First-principles data

At the r2SCAN+U level, SrFe4O8 (P-1) shows a magnetic moment of 0.0 μB per atom.
According to DFT-r2SCAN, Sc6Mg5Zn (Cmmm) has a magnetic moment of 0.1 μB per atom.
According to DFT-r2SCAN, Li4ZrIrO6 (C2) has a magnetic moment of 0.0 μB per atom.
According to DFT-r2SCAN, Cs2Gd4Cu4S9 (C2/m) has a magnetic moment of 0.0 μB per atom.
At the DFT-r2SCAN level, Ce6Pa4O19 (Cm) shows a magnetic moment of 0.2 μB per atom.
According to DFT-r2SCAN, CoCuGa2 (P4/mmm) has a magnetic moment of 0.0 μB per atom.
At the r2SCAN+U level, CaMo2O4 (Pnma) shows a magnetic moment of 0.0 μB per atom.
According to r2SCAN+rVV10, BaGa2UCl8 (Pmmm) has a magnetic moment of 0.2 μB per atom.
At the r2SCAN+U level, Ba3PaV2O9 (Cm) shows a magnetic moment of 0.2 μB per atom.
According to DFT-r2SCAN, Fe4Ni15Cu (P4/mmm) has a magnetic moment of 1.1 μB per atom.
According to DFT-r2SCAN, Ti2AuIn (Pmmn) has a magnetic moment of 0.0 μB per atom.
According to DFT-r2SCAN, Ra2GdPaO6 (Fm-3m) has a magnetic moment of 0.7 μB per atom.
According to DFT-r2SCAN, YZrMn4Ge4 (P4/mmm) has a magnetic moment of 0.0 μB per atom.
According to DFT-r2SCAN, Fe7SnN2 (P4/mmm) has a magnetic moment of 1.8 μB per atom.
At the DFT-r2SCAN level, Ni14IrCu (Amm2) shows a magnetic moment of 0.7 μB per atom.
According to DFT-r2SCAN, PuOTe (P4/nmm) has a magnetic moment of 0.0 μB per atom.
According to r2SCAN+U, Ba4Cu3SnO9 (Pm-3n) has a magnetic moment of 0.0 μB per atom.
According to r2SCAN+U, LiNbO3-type PbNiO3 has a magnetic moment of 0.0 μB per atom.
According to r2SCAN+rVV10, NaPdPaTe3 (Cmcm) has a magnetic moment of 0.0 μB per atom.
According to DFT-r2SCAN, Ti4PtIn (C2/m) has a magnetic moment of 0.0 μB per atom.
At the r2SCAN+U level, Li3PuCl7 (Cm) shows a magnetic moment of 0.4 μB per atom.
At the DFT-r2SCAN level, ScZr2Zn2 (Cmcm) shows a magnetic moment of 0.0 μB per atom.
At the r2SCAN+rVV10 level, Na5CeS4 (Immm) shows a magnetic moment of 0.1 μB per atom.
At the DFT-r2SCAN level, Ba3InRuIrO9 (P63mc) shows a magnetic moment of 0.0 μB per atom.